* low-density a-InGaZnO4 (ρ = 4.75 g/cm³), O atom (neighbours Ga at 1.80 Å (which has 4 O), Ga at 1.84 Å (4 O), Zn at 2.03 Å (4 O)), defect-free, melt-quenched sample 6, broadened by 1 eV, energy scale aligned to the experimental peak of ZnO: r2SCAN with half a core hole (remark: not checked against measurements; a learned potential made the glass) absolute height of the 1st of 2 peaks in the oxygen K-edge absorption spectrum 1.23 Mb, maximum cross-section σ_max of O K-edge absorption peak 2 of 2 1.22 Mb
* amorphous indium zinc oxide with an atomic In:Zn ratio of 2:1, O atom (bonded to 3 In; 1.95 Å from the defect) at interstitial H (charge +1; as a hydroxyl; nearest metals In at 2.7 Å, In at 2.8 Å, Zn at 2.8 Å, In at 2.9 Å and In at 3.1 Å): HSE06 on r2SCAN geometries (remark: such values missed their lab check; a learned potential made the glass) NQCC C_Q for ¹⁷O 3.05 MHz